## TiNb₂N₃ (titanium niobium nitride) (space group C2/m)
SevenNet-l3i5 (machine-learned potential) results
enthalpy of formation: -1.2 eV per atom